{"compound": "Rb3PbMn2Br9", "space_group": "P-3m1", "method": "r2SCAN with spin–orbit coupling", "orbital moments (spins along c, Mn) [μB]": 0.014, "orbital moments (spins along a, Mn) [μB]": 0.014}
{"compound": "trigonal NaCrVCl₆", "space_group": "P3̄1c", "method": "r2SCAN with spin–orbit coupling", "orbital moments (spins along c, Cr) [μB]": -0.016, "orbital moments (spins along [1 −1 0], Cr) [μB]": -0.017}
{"compound": "tetragonal Fe₂Co₄Ge₂C", "space_group": "I4/mmm", "method": "r2SCAN with spin–orbit coupling", "orbital moments (spins along c, Fe) [μB]": 0.049, "orbital moments (spins along c, C) [μB]": 0.007, "orbital moments (spins along a, Fe) [μB]": 0.045}
{"compound": "trigonal Cr₂C", "space_group": "P3̄1m", "method": "r2SCAN with spin–orbit coupling", "orbital moments (spins along [1 1 0.63], Cr) [μB]": -0.007, "orbital moments (spins along [−0.53 −0.53 1], Cr) [μB]": -0.009}
{"compound": "rhombohedral LiSr₃RuO₆", "space_group": "R3̄c", "method": "r2SCAN with spin–orbit coupling", "orbital moments (spins along c, Ru) [μB]": -0.009, "orbital moments (spins along a, Ru) [μB]": -0.012}
{"compound": "rhombohedral Sc₄MnGa₃", "space_group": "R3̄m", "method": "r2SCAN with spin–orbit coupling", "orbital moments (spins along c, Mn) [μB]": 0.009, "orbital moments (spins along a, Mn) [μB]": 0.016}
{"compound": "orthorhombic NiPt₆Sb", "space_group": "Fmmm", "method": "r2SCAN with spin–orbit coupling", "orbital moments (spins along a, Ni) [μB]": 0.024, "orbital moments (spins along b, Ni) [μB]": 0.018}
{"compound": "tetragonal MnPd₄PtAs", "space_group": "P4/mmm", "method": "r2SCAN with spin–orbit coupling", "orbital moments (spins along c, Mn) [μB]": 0.023, "orbital moments (spins along c, Pt) [μB]": 0.009, "orbital moments (spins along a, Mn) [μB]": 0.019, "orbital moments (spins along a, Pt) [μB]": 0.015}
{"compound": "tetragonal CaFeRhGe₂", "space_group": "I4̄m2", "method": "r2SCAN with spin–orbit coupling", "orbital moments (spins along [1 0 −0.03], Fe) [μB]": 0.069, "orbital moments (spins along b, Fe) [μB]": 0.067}
{"compound": "tetragonal Nb₂WCo₉", "space_group": "P4/mmm", "method": "r2SCAN with spin–orbit coupling", "orbital moments (spins along c, W) [μB]": 0.004, "orbital moments (spins along a, Nb) [μB]": -0.002, "orbital moments (spins along a, W) [μB]": 0.004}
{"compound": "Na2CrH2F8", "space_group": "C2/m", "method": "r2SCAN with spin–orbit coupling", "orbital moments (spins along [304], Cr) [μB]": -0.041}
{"compound": "tetragonal TiFeGa₅", "space_group": "P4/mmm", "method": "r2SCAN with spin–orbit coupling", "orbital moments (spins along c, Fe) [μB]": 0.046}
{"compound": "orthorhombic VFe₂Pt₆", "space_group": "Fmmm", "method": "r2SCAN with spin–orbit coupling", "orbital moments (spins along c, Fe) [μB]": 0.040, "orbital moments (spins along a, Fe) [μB]": 0.046}
{"compound": "tetragonal Co₃RuIr₄", "space_group": "P4/mmm", "method": "r2SCAN with spin–orbit coupling", "orbital moments (spins along c, Ru) [μB]": 0.002}
{"compound": "tetragonal CrNi₁₄Sb", "space_group": "P4/mmm", "method": "r2SCAN with spin–orbit coupling", "orbital moments (spins along c, Cr) [μB]": 0.004, "orbital moments (spins along a, Cr) [μB]": 0.009}
{"compound": "monoclinic TlFe(PO₄)₂", "space_group": "C2/m", "method": "r2SCAN with spin–orbit coupling", "orbital moments (spins along [−0.10 0 1], Fe) [μB]": 0.016, "orbital moments (spins along [−0.29 1 −0.05], Fe) [μB]": 0.013}
{"compound": "tetragonal Co₂Pt₃", "space_group": "I4/mmm", "method": "r2SCAN with spin–orbit coupling", "orbital moments (spins along c, Co) [μB]": 0.099, "orbital moments (spins along a, Co) [μB]": 0.057}
{"compound": "monoclinic Cu₂MnGeTe₂S₂", "space_group": "C2", "method": "r2SCAN with spin–orbit coupling", "orbital moments (spins along [0.56 −0.05 1], Mn) [μB]": 0.021, "orbital moments (spins along [−0.02 1 0.16], Mn) [μB]": 0.011}
{"compound": "Fe2Pd6Al", "space_group": "Fmmm", "method": "r2SCAN with spin–orbit coupling", "orbital moments (spins along c, Fe) [μB]": 0.035, "orbital moments (spins along a, Fe) [μB]": 0.034}
{"compound": "orthorhombic Ca₃MnO₄", "space_group": "Cmmm", "method": "r2SCAN with spin–orbit coupling", "orbital moments (spins along b, Mn) [μB]": 0.002, "orbital moments (spins along a, Mn) [μB]": 0.003}
{"compound": "monoclinic Fe₄Rh₃Pt₂", "space_group": "C2/m", "method": "r2SCAN with spin–orbit coupling", "orbital moments (spins along [1 0 0.07], Pt) [μB]": 0.122, "orbital moments (spins along b, Pt) [μB]": 0.107}
{"compound": "rhombohedral Sr₂V(BO₃)₂", "space_group": "R3̄m", "method": "r2SCAN with spin–orbit coupling", "orbital moments (spins along [0.50 1 −0.08], V) [μB]": -0.025}
{"compound": "CrSe2", "space_group": "R3m", "method": "r2SCAN with spin–orbit coupling", "orbital moments (spins along [−0.05 −0.05 1], Cr) [μB]": 0.001, "orbital moments (spins along [1 0.55 0], Cr) [μB]": 0.013}
{"compound": "orthorhombic MnRh₃Al₄", "space_group": "Pmmm", "method": "r2SCAN with spin–orbit coupling", "orbital moments (spins along a, Mn) [μB]": 0.009, "orbital moments (spins along c, Mn) [μB]": 0.027}
{"compound": "tetragonal TiFeIr₄Zn₂", "space_group": "P4/mmm", "method": "r2SCAN with spin–orbit coupling", "orbital moments (spins along c, Ir) [μB]": 0.032, "orbital moments (spins along a, Ti) [μB]": -0.014, "orbital moments (spins along a, Fe) [μB]": 0.109, "orbital moments (spins along a, Ir) [μB]": 0.026}
{"compound": "HfNiRhPt", "space_group": "Pmmm", "method": "r2SCAN with spin–orbit coupling", "orbital moments (spins along b, Rh) [μB]": 0.018}
{"compound": "tetragonal MoPt₆Al", "space_group": "P4/mmm", "method": "r2SCAN with spin–orbit coupling", "orbital moments (spins along c, Mo) [μB]": 0.010, "orbital moments (spins along [110], Mo) [μB]": 0.018}
{"compound": "cubic Mn₂RhZn", "space_group": "F4̄3m", "method": "r2SCAN with spin–orbit coupling", "orbital moments (spins along [1 −1 1], Rh) [μB]": 0.008, "orbital moments (spins along [110], Rh) [μB]": 0.012}
{"compound": "orthorhombic MgAlCrS₄", "space_group": "Imma", "method": "r2SCAN with spin–orbit coupling", "orbital moments (spins along b, Cr) [μB]": -0.016, "orbital moments (spins along c, Cr) [μB]": -0.017}
{"compound": "hexagonal Co₃InSn₂", "space_group": "P6/mmm", "method": "r2SCAN with spin–orbit coupling", "orbital moments (spins along b, In) [μB]": -0.009, "orbital moments (spins along [210], In) [μB]": 0.004}
{"compound": "TiFeAl", "space_group": "Cmcm", "method": "r2SCAN with spin–orbit coupling", "orbital moments (spins along b, Ti) [μB]": -0.021, "orbital moments (spins along b, Fe) [μB]": 0.047, "orbital moments (spins along c, Ti) [μB]": -0.016, "orbital moments (spins along c, Fe) [μB]": 0.046}
{"compound": "orthorhombic WRhPt₄", "space_group": "Pmmm", "method": "r2SCAN with spin–orbit coupling", "orbital moments (spins along b, W) [μB]": -0.010, "orbital moments (spins along b, Rh) [μB]": 0.038, "orbital moments (spins along a, W) [μB]": -0.011, "orbital moments (spins along a, Rh) [μB]": 0.042}